Simulation summary

Calculations on gaseous SiF3(StBu) (name: (tert-butanethiolato)trifluorosilane) with binary-encounter-Bethe (BEB) theory on G0W0 levels//ωB97X-D3(BJ) (remark: not checked against measurements) yield a total electron-impact ionization cross section at 12 eV of 0.355 Å², a total electron-impact ionization cross section at 15 eV of 1.75 Å², a total electron-impact ionization cross section at 20 eV of 5.65 Å², a total electron-impact ionization cross section at 30 eV of 12.3 Å², a total electron-impact ionization cross section at 50 eV of 18.2 Å² and a total electron-impact ionization cross section at 70 eV of 19.8 Å².
Calculations on the vapor-phase ligand metathesis of TiH3I with SiH4 giving TiH4 and SiH3I with ωB97X-D3(BJ) yield a Ti-H distance (new bond in the first product) of 1.69 Å, a Ti-H Mayer bond order (new bond in the first product) of 0.97, a Hirshfeld charge on the Ti in the first product of 0.57 e, a Si-I distance (new bond in the second product) of 2.42 Å, a Si-I Mayer bond order (new bond in the second product) of 1.14 and a Hirshfeld charge on the Si in the second product of 0.28 e.
Calculations on Ru(chd)(CO)3 adsorbed on Al-terminated RuAl(100) precovered with 1.2 chd per nm² (1.61 nm² cell, chd: 1,3-cyclohexadiene) with RPBE//rev-vdW-DF2 (remark: the same calculation in rev-vdW-DF2 missed its lab check on clean surfaces) yield an adsorption energy (negative if bound) of 0.49 eV and a change in adsorption energy from the clean surface (positive if weaker) of 0.20 eV.
With r2SCAN+rVV10 on rescaled r2SCAN geometries, we obtain for P bound to the Ta vacancy in Ta2N (ditantalum nitride) [P-31m] (P coordinated by 5 Ta and 1 N, host N displaced from the lattice sites) (remark: not checked against measurements; the lowest interstitial has a host atom off its site, which may take a high barrier to reach; in the undisturbed crystal it would dissolve less, bind to vacancies more strongly and perhaps move faster) a binding energy of interstitial P to the vacancy (positive if they attract, without zero-point energy) of 2.47 eV and a binding energy of interstitial P to the vacancy (positive if they attract, with zero-point energy from r2SCAN) of 2.49 eV.
With HSE06 ΔSCF on r2SCAN geometries, we obtain for an O atom (of a hydroxyl; neighbours Zn at 2.05 Å (which has 4 O), In at 2.20 Å (6 O), In at 2.50 Å (6 O); H at 0.970 Å; 0.97 Å from the defect) at interstitial H (charge +1; as a hydroxyl; nearest metals Zn at 2.4 Å, In at 2.5 Å, Zn at 2.7 Å, In at 2.7 Å and Ga at 3.0 Å) in amorphous In-Ga-Zn oxide (In:Ga:Zn = 2:1:3) (remark: a learned potential made the glass; includes a lasting rearrangement of the glass; without the cell's charged background, about 0.2 eV higher per unit of positive charge) a core-level O 1s binding-energy shift (relative to its element's mean in the defect-free film) of 1.49 eV.
Calculations on the reaction Pt(CH3)2(CO)2* + H* → Pt(CH3)(CO)2* + CH4* on Si-terminated PtSi(011) (axes b < a < c) precovered with 2.5 H per nm² (1.58 nm² cell) with rev-vdW-DF2 (remark: this method missed its lab check on clean surfaces' barriers) yield an energy of the transition state less that on the clean surface, both relative to the gas of 0.04 eV.
Calculations on substitutional W on the Si site near the Si3N4 surface covered with SiO2 (d = 1.2 Å from interface 2 into a-SiO2, first shell 1 N / 3 O) with HSE06 (remark: one site in one model; one charge is only metastable; this method missed its lab check) yield a vertical level above valence band of amorphous Si3N4 (charge +2 to +1) of 0.56 eV, a relaxation energy after the vertical transition (charge +2 to +1) of 0.92 eV and a mass-weighted displacement ΔQ between the charge states (+2/+1) of 2.3 amu^½ Å.
Calculations on the gas-phase ion-pair formation e⁻ + MnCp(CO)(PH3) → MnCp(CO)⁻ + PH3⁺ + e⁻ with r2SCAN-D4//ωB97X-D3(BJ) (remark: not checked against measurements; a ground state's spin is unsure) yield a thermochemical threshold energy at 0 K of 9.85 eV.
Calculations on AlN in the NaCl (B1) structure containing 12.5% strontium and 12.5% titanium on the metal sites (cell and ions relaxed to zero stress, single Al36Sr6Ti6N48 SQS cell) with r2SCAN+rVV10 yield an effective coordination number of N of 4.3 and a mean bond length of N of 2.004 Å.
With PBE0-D3(BJ)//ωB97X-D3(BJ), we obtain for the gas-phase oxidative addition IrCp + HCl → IrHCpCl (remark: the same calculation in ωB97M-V missed its lab check on transition metals' reaction enthalpies; strong spin-orbit coupling is left out) a reaction enthalpy at 298 K of -343.0 kJ/mol.
Calculations on a Zn atom (bonded to 5 O; 2.50 Å from the defect) at interstitial H (charge +1; as a hydroxyl; nearest metals Zn at 2.3 Å, Zn at 2.4 Å, Zn at 2.5 Å, Ga at 2.6 Å and In at 2.9 Å) in amorphous InGaZnO4 (cooled at 3 K/ps) with r2SCAN (remark: not checked against measurements; a learned potential made the glass; includes a lasting rearrangement of the glass; without the cell's charged background, about 0.2 eV higher per unit of positive charge; with the core hole its sign may differ) yield an initial-state Zn 1s binding-energy shift (relative to its element's mean in the defect-free film) of -0.49 eV and an initial-state Zn 1s binding-energy shift (relative to the same atom without the defect) of -0.31 eV.
With rev-vdW-DF2, we obtain for the band of the torsion of OH bonded to Si (one mode per cell) at the reacting site after the step Zn-O-H* + Hf(NMe2)4 → Zn-O-Hf(NMe2)3* + HNMe2 (earlier: ZnMe2 binds at O-H and loses Me as CH4, then H2O replaces the grafted group's Me with OH, releasing CH4) on hydroxylated α-cristobalite SiO2(101) (single silanols, 4.9 OH/nm²) (slab model with a cell area of 1.6 nm²) (remark: such values missed their lab check in r2SCAN+rVV10; the product may have lower forms) a harmonic wavenumber of 917 cm-1.